r2SCAN+rVV10 gives adsorbed WOCl4 on unpassivated Si(100) with a p(2×2) buckled-dimer reconstruction (coverage 0.85 per nm², intact) (remark: this method missed its lab check; the program warned about an electronic state; not fully relaxed; at best metastable, as a reacted form is lower in r2SCAN+rVV10) an adsorption energy, defined as E(adsorbate/surface) − E(surface) − E(free adsorbate) of -2.63 eV. r2SCAN+rVV10 gives EtI adsorbed on diamond(100)-(2×1), with one H on each dimer atom (coverage 0.99 per nm², intact) (remark: not checked against measurements) an adsorption energy, defined as E(adsorbate/surface) − E(surface) − E(free adsorbate) of -0.37 eV. optB88-vdW//rev-vdW-DF2 gives MoCl5 adsorbed on Mo/Si-terminated tetragonal MoSi2(110) (remark: the same calculation in rev-vdW-DF2 missed its lab check) an energy of adsorption (negative = exothermic) of -5.74 eV and a formation energy relative to Mo(s), HCl(g) and H2(g) of -6.76 eV. HSE06-D3//r2SCAN+rVV10 gives atomic H adsorbed on α-cristobalite SiO2(101) with 4.9 Si-CH3 per nm² (coverage 0.61 per nm²) (remark: not checked against measurements; at best metastable, as a reacted form is lower in r2SCAN+rVV10) an adsorption energy, defined as E(adsorbate/surface) − E(surface) − E(free adsorbate) of -0.04 eV and a ΔE_ads relative to ½ H2(g) of 2.23 eV. r2SCAN+rVV10 predicts that SiMe3Cl adsorbed on amorphous HfO2 with 6.7 F per nm² (coverage 0.84 per nm², intact) (remark: not checked against measurements; one small patch, and a learned potential made the glass; the surface is metastable, as it has a lower form) has an adsorption energy, defined as E(adsorbate/surface) − E(surface) − E(free adsorbate) of -0.97 eV. HSE06-D3//r2SCAN+rVV10 gives PH3 adsorbed on a β-Si3N4(0001) surface terminated with 6.0 OH nm⁻² and 6.0 NH nm⁻² (coverage 0.67 per nm², intact) (remark: not checked against measurements; the surface is metastable, as it has a lower form) an adsorption energy, defined as E(adsorbate/surface) − E(surface) − E(free adsorbate) of -0.38 eV. ωB97M-V//r2SCAN+rVV10 gives CH4 adsorbed on bare bixbyite-structured Y2O3(111) (coverage 0.52 per nm², intact) an adsorption energy, defined as E(adsorbate/surface) − E(surface) − E(free adsorbate) of -0.35 eV. rev-vdW-DF2 predicts that SiH3CH3 adsorbed on Si-terminated Mo3Si(110) (remark: this method missed its lab check) has an energy of adsorption (negative = exothermic) of -1.43 eV and an E_form (ref. CH4(g), SiH4(g), H2(g)) of -1.18 eV.